Computed values

At the DFT-LDA level, a neutral S monovacancy (V_S) (site 3 of 3) in TiSn₃S₇Te (R3m) (24 atoms/cell) shows a calculated energy gap between occupied and unoccupied states of 0.000 eV. At the GGA-PBEsol level, neutral H in an interstitial position (Hᵢ) in SiO₂ (silicon dioxide) (Fddd) (36 atoms/cell) (remark: doubtful: the cell's symmetry or starting geometry may have kept it from a lower structure) shows a calculated energy gap between occupied and unoccupied states of 0.000 eV. At the PBE0 level, Bi substituting for Mo (next to 2 Se and 4 Te) in MoSeTe (Pmma) (1 in 8) (remark: doubtful: the step to a band edge, which was taken from another method's bands, may not hold here) shows a calculated energy gap between occupied and unoccupied states of 0.000 eV. According to PBE+D3(BJ), Sn-site Sb (Sb_Sn) (site 3 of 4) in ordered SnS₀.₅Se₁.₅ (P2/m) (doped with 25% antimony) has a calculated energy gap between occupied and unoccupied states of 0.000 eV. According to GGA-PBEsol, SnGeSi14 (P-4m2) has a calculated energy gap between occupied and unoccupied states of 0.194 eV. According to GGA-PBEsol, Cu-site Pb (Pb_Cu) in chalcopyrite copper indium sulfide (1 out of 8) has a calculated energy gap between occupied and unoccupied states of 0.000 eV and a calculated largest gap near EF of 0.347 eV. In the lab, undoped CuInS2 (chalcopyrite, I-42d) shows a band gap of 1.5 eV (298 K). According to r²SCAN, a neutral Zn monovacancy (V_Zn) (4-fold site) in Ni₃Zn₂O₈ (nickel zinc oxide) (P6₃mc) (26 atoms/cell) has a calculated energy gap between occupied and unoccupied states of 0.045 eV and a calculated largest gap near EF of 0.216 eV. According to PBE+D4, Se-site Br (Br_Se) (site 5 of 5) in TeSe₅ (P1) (doped with 10% bromine) has a calculated energy gap between occupied and unoccupied states of 0.000 eV. According to GGA-PBE, In-site Mg (Mg_In) (site 4 of 4) in In₂AlSb₃ (indium aluminum antimonide) (P3m1) (1 out of 12) has a calculated energy gap between occupied and unoccupied states of 0.000 eV. At the r²SCAN level, neutral antisite Sb on the In sublattice (Sb_In) (site 3 of 3) in In₃Al₃AsSb₅ (Pmm2) (24 atoms/cell) shows a calculated energy gap between occupied and unoccupied states of 0.058 eV. At the GGA-PBEsol level, neutral antisite Cd on the As sublattice (Cd_As) (next to 1 Cd, 4 Mg and 2 Zn) in ordered Mg₂Cd₀.₅Zn₀.₅As₂ (P1) (30 atoms/cell) shows a calculated energy gap between occupied and unoccupied states of 0.000 eV. According to WC, Si-site As (As_Si) (next to 4 Si) in Ge₂Si₅C (I4̄) (1 out of 20) has a calculated energy gap between occupied and unoccupied states of 0.000 eV. According to HSE06@PBE, neutral antisite As on the P sublattice (As_P) (site 1 of 3) in ordered Ga₀.₂₅Al₀.₇₅P₀.₇₅As₀.₂₅ (Pmm2) (32 atoms/cell) has a calculated energy gap between occupied and unoccupied states of 2.099 eV. At the GGA-PBE level, a neutral Ge monovacancy (V_Ge) in GeSi₁₁ (P4̄m2) (48 atoms/cell) shows a calculated energy gap between occupied and unoccupied states of 0.000 eV. At the GGA-PBEsol level, PbSnSSe (Pmm2) shows a calculated energy gap between occupied and unoccupied states of 0.053 eV. At the PBE+D3(BJ) level, Hg substituting for In in InGaSeTe (P-6m2) (1 in 8) shows a calculated energy gap between occupied and unoccupied states of 0.000 eV. According to WC, Pb-site Ag (Ag_Pb) in PbSnSe₂ (lead tin selenide) (R3̄m) (1 out of 7) has a calculated energy gap between occupied and unoccupied states of 0.000 eV. At the GFN1-xTB (tight binding) level, a neutral Mo monovacancy (V_Mo) in ordered W₀.₅Mo₀.₅Se₂ (P6̄m2) (biaxially strained by -1.6% in the (0001) plane, cell of 24 atoms) shows a calculated energy gap between occupied and unoccupied states of 0.000 eV. According to r2SCAN+rVV10, W-site Sb (Sb_W) (next to 4 Se, 2 Te and 2 W) in ordered W₀.₇₅Mo₀.₂₅SeTe (Pm) (1 out of 6) has a calculated energy gap between occupied and unoccupied states of 0.000 eV. At the HSE level, Se substituting for S in Sn2STe (R-3m) (1 in 7) shows a calculated energy gap between occupied and unoccupied states of 0.000 eV. According to DFT-LDA, neutral antisite Sn on the Si sublattice (Sn_Si) (site 1 of 2) in ordered Sn₀.₁Si₀.₄Ge₀.₅ (I4̄m2) (30 atoms/cell) has a calculated energy gap between occupied and unoccupied states of 0.189 eV. At the GGA-PBEsol level, a neutral O monovacancy (V_O) (site 2 of 4) in AgInPt₃O₈ (silver indium platinum oxide) (R3m) (26 atoms/cell) shows a calculated energy gap between occupied and unoccupied states of 0.080 eV. According to GGA-PBE, N substituting for C in TaNbC (C2/m) (under +1.5% of biaxial strain in the (11-20) plane, 1 in 8) has a calculated energy gap between occupied and unoccupied states of 0.000 eV. According to HSEsol, Ga3PAsSb (P3m1) (remark: doubtful: the step to a band edge, which was taken from another method's bands, may not hold here) has a calculated energy gap between occupied and unoccupied states of 0.000 eV. At the GGA-PBEsol level, Na-site Pb (Pb_Na) (9-fold site) in ordered NaMnAs₀.₅Sb₀.₅ (P4mm) (1 out of 8) shows a calculated energy gap between occupied and unoccupied states of 0.000 eV. At the mBJ level, HfPdSi (hafnium palladium silicide) (Pnma) shows a calculated energy gap between occupied and unoccupied states of 0.000 eV. At the MS2 level, Se-site P (P_Se) (next to 2 Hf and 1 Zr) in ordered Hf₀.₅Zr₀.₅Se₂ (P2₁/m) (doped with 12.5% phosphorus) shows a calculated energy gap between occupied and unoccupied states of 0.000 eV. At the GGA-PBEsol level, a neutral As monovacancy (V_As) (site 1 of 4) in ordered Ga₀.₅Al₀.₅As (Cm) (in-plane biaxial strain of -0.8%, (100) orientation (parent hexagonal {0001}), 32-atom simulation cell) shows a calculated energy gap between occupied and unoccupied states of 0.000 eV. At the rSCAN level, Ga-site Pb (Pb_Ga) (site 1 of 3) in InGa₃Al₂As₆ (indium gallium aluminum arsenide) (P3m1) (1 out of 12) (remark: doubtful: the moment doesn't fit the electron count, so bands are partly filled on this k-mesh) shows a calculated energy gap between occupied and unoccupied states of 0.000 eV. According to PBEsol+D3, I substituting for Te in trigonal Te (P3221) (under +1% of biaxial strain in the (0001) plane, 5.56% I) has a calculated energy gap between occupied and unoccupied states of 0.000 eV. According to HSE06+D3(BJ), Ca substituting for K (11-fold site) in K3As (P63/mmc) (5.56% Ca) (remark: doubtful: the step to a band edge, which was taken from another method's bands, may not hold here) has a calculated energy gap between occupied and unoccupied states of 0.000 eV. According to GGA-PBEsol, a neutral Se interstitial (Seᵢ) in t-selenium (27 atoms/cell) has a calculated energy gap between occupied and unoccupied states of 0.000 eV.